DFT results

tetragonal Nb3Au2 (space group #139), Zn_Au, 1 in every 10 substituted
functional: BLYP
remark: doubtful: it includes the strain energy of another functional's geometry
substitution energy: 0.11 eV

Na4BeAlSi4O12Cl (space group I-4), neutral Si interstitial, 46-atom cell
functional: PBEsol+SOC
net spin moment of the cell: 2 μB
largest spin moment on one atom: 0.491 μB
largest orbital moment on one atom, in size: 0.001 μB

orthorhombic Pt8In2P (space group #65)
functional: vdW-DF2
density of states within about 0.4 eV of the Fermi level: 0.472 states/eV per atom

rhombohedral KNaPb2Br6 (space group #146)
functional: r²SCAN
computed widest gap near the Fermi level: 3.149 eV
computed gap between filled and empty levels: 3.149 eV

orthorhombic Ba4P2O (110) surface (space group #64), film 9.7 angstroms in thickness
functional: PBEsol
ionization potential: 2.54 eV

orthorhombic Hf3Co4Si4 (space group #71), neutral Co_Hf (6-fold site), pure-element reservoirs, 33-atom supercell
functional: MACE-MPA-0 (machine-learned potential)
formation energy: 3.22 eV

monoclinic Nb3ReSe8 (space group #8)
functional: HSE06+D3(BJ)
density of states within about 0.4 eV of the Fermi level: 0.136 states/eV per atom
spin polarisation near the Fermi level: -63.10 %
largest spin moment on one atom: 0.665 μB

rock-salt ZnO (space group #225), Zr_Zn, 1 in every 27 substituted
functional: optB88-vdW
remark: doubtful: it includes the strain energy of another functional's geometry
substitution energy: -2.65 eV

SnSSe, neutral V_Sn (next to 4 S and 2 Se) in a sheet, cell size N_atoms = 24
functional: rSCAN
electron affinity: 5.22 eV

orthorhombic Y2Sc6Sb7As (space group #44)
functional: PBEsol
energy of mixing from YSc3Sb4 and YSc3As4 in the Cmmm structure: 10.32 meV/atom

orthorhombic Ru2Co3NiAl6 (space group #47), neutral Al_Co (site 1 of 2), cell size N_atoms = 24
functional: r²SCAN
density of states within about 0.4 eV of the Fermi level: 0.291 states/eV per atom
spin polarisation near the Fermi level: 10.69 %
net spin moment of the cell: 2.799 μB
largest spin moment on one atom: 0.950 μB

tetragonal Mg4YAu5 (space group #123)
functional: r²SCAN
lattice constant a: 3.332 Å
lattice constant c: 16.74 Å

rhombohedral In4Ga3N7 (space group #160), neutral Cu_i, cell size N_atoms = 42
functional: r²SCAN
largest shift of a host atom: 0.630 Å

tetragonal Ca2Zn4Ga3Si (space group #115), In_Zn (site 3 of 3), 1 in every 12 substituted
functional: r2SCAN+SOC
remark: doubtful: it includes the strain energy of another functional's geometry
substitution energy: 0.42 eV

trigonal Ti5NbAl2C4 (space group #164), Pb_Al, doped with 25% lead
functional: HSE06
density of states within about 0.4 eV of the Fermi level: 0.256 states/eV per atom

trigonal V2W (10-10) surface (space group #164), film 11.0 angstroms in thickness
functional: LDA
density of states within about 0.2 eV of the Fermi level: 1.322 states/eV per atom